DFT results

## (110)-oriented HfIr3 surface [Pm-3m], outermost layer 2 Ir, subsurface HfIr
DFT-r2SCAN results
workfunction: 4.66 eV

## (112)-oriented YTiRuSi2 surface [I-4m2], outermost layer Si, subsurface YTiRu
DFT-r2SCAN results
workfunction: 4.18 eV

## (10-10)-oriented Pd2Te3 surface [P-3m1], outermost layer 3 Te, subsurface 4 Pd
r2SCAN+rVV10 results
surface energy per unit area: 0.66 J/m2

## Sr2SnSbAs [P21/m], (10-1) surface, ending in Sn over Sb
r2SCAN+rVV10 results
isotropic part of the surface stress tensor (positive for tension): 0.1 N/m

## Mg4Se3S [Pmn21], S vacancy
r2SCAN+rVV10 with HSE06 band edges results
remark: further charges may be stable
(2+/0) thermodynamic transition level above the valence band edge: 1.97 eV
(2+/0) thermodynamic transition level below the conduction band edge: 1.89 eV

## Tb2S3 [Pnma], interstitial S
r2SCAN with HSE06 band edges results
remark: further charges may be stable; 4f levels left out
(2+/0) thermodynamic transition level above the valence band edge: 0.69 eV
(2+/0) thermodynamic transition level below the conduction band edge: 0.64 eV

## (100)-oriented Fe2CuGe2 surface [Pmma], outermost layer half a plane of FeCu, subsurface FeGe2
DFT-r2SCAN results
surface energy per unit area: 1.59 J/m2

## GaN, F on the N site
DFT-r2SCAN results
metastable (2+/+) thermodynamic transition level above the valence band edge: 2.27 eV
metastable (+/0) thermodynamic transition level above the valence band edge: 1.91 eV

## BaSi2O2N2 [Pbcn], K on Ba's site
r2SCAN with HSE06 band edges results
remark: further charges may be stable
(0/-) thermodynamic transition level above the valence band edge: 0.79 eV
(0/-) thermodynamic transition level below the conduction band edge: 3.65 eV

## MgTa2O6 [Pbcn], W on the Ta site
DD-RSH-CAM results
(2-/3-) thermodynamic transition level above the valence band edge: 6.38 eV
(2-/3-) thermodynamic transition level below the conduction band edge: 0.75 eV

## KCa4(BO3)3 [Ama2], Si on B's site, site 4b at 0.25 0.33 0.82
DFT-HSE06 results
(+/-) thermodynamic transition level above the valence band edge: 4.78 eV
(+/-) thermodynamic transition level below the conduction band edge: 1.71 eV

## (001)-oriented CuGeSiP3 surface [Cm], outermost layer Cu, subsurface P
DFT-r2SCAN results
workfunction: 4.59 eV

## (11-2)-oriented La5Ta2O12 surface [C2/m], outermost layer O, subsurface TaO4
DFT-r2SCAN results
out-of-plane displacement of outer oxygen atoms (positive away from the slab centre): -0.24 Å

## (10-10)-oriented LaPdAs surface [P6_3/mmc], outermost layer PdAs, subsurface 2 La
DFT-r2SCAN results
surface energy per unit area: 1.31 J/m2

## CaAl2Si2-type BaCd2As2 [P-3m1], In on the Cd site
DFT-HSE06 results
(+/0) thermodynamic transition level above the valence band edge: 0.98 eV
(+/0) thermodynamic transition level below the conduction band edge: 0.00 eV

## (111)-oriented NdRh3C surface [Pm-3m], outermost layer C, subsurface NdRh3 and, on the other side, outermost layer NdRh3, subsurface C
DFT-r2SCAN results
average surface energy of the two slab faces: 1.69 J/m2
average tensile surface stress (τ11 + τ22)/2: 2.3 N/m

## Hg3CdS4 [Pmn21], S on Hg's site, site 4b at 0.25 0.33 0.5, in the growth that favours it most
r2SCAN+rVV10 with HSE06 band edges results
remark: further charges may be stable
formation energy with the Fermi level at midgap: 1.44 eV

## (10-10)-oriented ε-TiO surface, outermost layer half a plane of TiO, subsurface Ti
DFT-r2SCAN results
isotropic part of the surface stress tensor (positive for tension): 1.7 N/m

## anatase TiO2 [I4_1/amd], pair made of a Ti vacancy defect and H at an interstitial site
DFT-HSE06 results
remark: the host may rearrange around v_Ti–H_i(+1); the host may rearrange around v_Ti–H_i(0)
metastable (+/0) thermodynamic transition level above the valence band edge: 1.95 eV
metastable (+/0) thermodynamic transition level below the conduction band edge: 1.69 eV

## (001)-oriented Ni2V2O7 surface [P2_1/c], outermost layer O (out of NiVO), subsurface half a plane of O, NiV (out of NiVO) and O
r2SCAN+U results
magnetization integrated within the sphere around each topmost Ni atom: 1.61 Bohr magnetons

## BaZnGaF7 [P2_1/c], O on the F site, Wyckoff 4e, x = 0.02, y = 0.52, z = 0.73
r2SCAN with HSE06 band edges results
emission FWHM at 300 K for electron capture in charge state 0: 0.82 eV

## CdAlSbTe [R3m], (11-20) surface, ending in CdAlSbTe over CdAlSbTe, from the bulk band edges
DFT-HSE06 results
ionization potential: 5.37 eV

## (110)-oriented C2H7N4NaO2 surface [Pnma], outermost layer H (out of H4N4), subsurface H (out of NaCHO2), C (out of CHN2), half a plane of H, HN2 (out of CHN2), NaCO2 (out of NaCHO2), H, H3N4 (out of H4N4) and H, from the bulk band edges
DFT-HSE06 results
CBM depth below vacuum: 0.89 eV

## CaF2 [Fm-3m], pair made of a Ca vacancy defect and a F vacancy defect
PBE0 results
(0/-) thermodynamic transition level above the valence band edge: 1.87 eV
(-/2-) thermodynamic transition level above the valence band edge: 9.36 eV